| Compound | Case | Method | Remark | Result |
|---|---|---|---|---|
| a-Si3N4 with 4.3 NH2/nm² and 4.3 NH/nm² | reaction [CHO2]* + MoO2Cl2 → Cl* + [CHO2]MoO2Cl at a full inhibitor layer of HCOOH (bound by HCOOH + NH2* → CHO2* + NH3; 4.3 per nm²), less one molecule per cell,, A = 1.16 nm², P = 10 Pa | transition-state theory on optB88-vdW//r2SCAN+rVV10 | not checked against measurements; an unconfirmed saddle; its edge-sharing tetrahedra may be unusually reactive; one patch of a glass that a learned potential made; the slab has a lower form; with estimated vibrations | log10 of the rate constant of the reaction from the adsorbed state in s⁻¹ (400 °C) 0.5 |
| OH-terminated amorphous Al2O3 (7.2 OH nm⁻²) | reaction O-[C3H9Si]* + Mo(NtBu)2(NMe2)2 → O-Mo(NtBu)2(NMe2)* + [C3H9Si]NMe2 (Mo(NtBu)2(NMe2)2 = bis(tert-butylimido)bis(dimethylamido)molybdenum) at a full inhibitor layer of (dimethylamino)trimethylsilane (bound by SiMe3(NMe2) + H* → SiC3H9* + C2H7N; 2.7 per nm²), less one molecule per cell,, A = 1.11 nm², P = 10 Pa | transition-state theory on optB88-vdW//r2SCAN+rVV10 | not checked against measurements; crowded by its periodic images; one patch of a glass that a learned potential made; the slab has a lower form; with estimated vibrations | log10 of the rate constant of the reaction from the adsorbed state in s⁻¹ (250 °C) -6.8 |
| clean Ru(0001) surface | reaction Hacac → C5H7O2* + H* (by C-H scission; Hacac = acetylacetone (enol)), A = 1.01 nm², P = 10 Pa | transition-state theory on optB88-vdW//r2SCAN+rVV10 | r2SCAN+rVV10 missed its lab check on sticking probabilities | log10 of the rate constant of the reaction from the adsorbed state in s⁻¹ (250 °C) 12.9; log10 of the reverse rate constant in s⁻¹ (250 °C) 5.4; log10 of the reaction probability per collision (250 °C) 0.0 |
| amorphous SiO2 with 4.1 OH per nm² | reaction Ru(dmbd)(CO)3 → Ru(dmbd)(CO)2* + CO (Ru(dmbd)(CO)3 = tricarbonyl(2,3-dimethylbutadiene)ruthenium) at a full inhibitor layer of butylphosphonic acid (bound by BuPO3H2 + OH* → PC4H10O3* + H2O; 3.4 per nm²), less one molecule per cell,, 1.45 nm² cell, gas at 10 Pa | transition-state theory on rev-vdW-DF2//r2SCAN+rVV10 | not checked against measurements; from a constrained structure, not a true saddle; one patch of a glass that a learned potential made; the constraint may raise the top; the slab has a lower form; the true top may be higher; with estimated vibrations | log10 of the rate constant of the reaction from the adsorbed state in s⁻¹ (250 °C) -16.3 |
| pristine TiN(100) | reaction Ru(tmm)(CO)3 → Ru(tmm)(CO)2* + CO* (Ru(tmm)(CO)3 = tricarbonyl(trimethylenemethane)ruthenium) at a full inhibitor layer of butyltrihydroxysilane (bound by Si(nBu)(OH)3 → SiC4H11O3* + ½ H2; 5.6 per nm²), less one molecule per cell,, A = 1.78 nm², P = 10 Pa | transition-state theory on optB88-vdW//r2SCAN+rVV10 | not checked against measurements; from a constrained structure, not a true saddle; with estimated vibrations | log10 of the rate constant of the reaction from the adsorbed state in s⁻¹ (250 °C) -57.7 |
| bare W(110) | reaction [C2H5O]* + Ru(tmm)(CO)3 → [C2H5O]Ru(tmm)(CO)2* + CO (Ru(tmm)(CO)3 = tricarbonyl(trimethylenemethane)ruthenium) at a full inhibitor layer of ethanol (bound by EtOH → C2H5O* + ½ H2; 6.7 per nm²), 1.48 nm² cell, gas at 10 Pa | transition-state theory on rev-vdW-DF2//r2SCAN+rVV10 | not checked against measurements; from a constrained structure, not a true saddle; with estimated vibrations | log10 of the rate constant of the reaction from the adsorbed state in s⁻¹ (250 °C) -41.2 |
| OH-terminated amorphous HfO2 (6.7 OH nm⁻²) | reaction [C4H10N]* + HfCl4 → Cl* + [C4H10N]HfCl3 at a full inhibitor layer of butylamine (bound by BuNH2 + OH* → C4H10N* + H2O; 4.2 per nm²), A = 1.19 nm², P = 10 Pa | transition-state theory on rev-vdW-DF2//r2SCAN+rVV10 | not checked against measurements; one patch of a glass that a learned potential made; with estimated vibrations | log10 of the rate constant of the reaction from the adsorbed state in s⁻¹ (250 °C) 6.0 |